Formula & Space group & Method & Energy of mixing ΔE$_{mix}$ (reference states: Ti$_{3}$Sn and Ti$_{3}$Zn, both in space group Pm-3m) [meV/atom] \\
\hline
Ti6ZnSn & P4/mmm & MACE-MPA-0 (machine-learned potential) & 7.703 \\